First-principles data

RPBE-D3//r2SCAN+rVV10 run on N2O on amorphous SiO2 with 4.1 Si-CH3 groups/nm², molecular adsorption, coverage 0.69 nm⁻² (remark: not checked against measurements; one small patch, and a learned potential made the glass) finished: electronic adsorption energy ΔE_ads, exothermic negative = -0.30 eV